Calculated properties

Task: estimate the HISS result for K$_3$BAs$_2$ [C2/c, No. 15].
Answer: calculated lowest direct bandgap 2.610 eV